vdW-DF-cx run on Pt4Bi7Sb (R3) (remark: doubtful: it includes the strain energy of another functional's geometry) finished: energy of mixing ΔE_mix (reference states: PtBi2 and PtSb2, both in space group Pa-3) = 4.852 meV per atom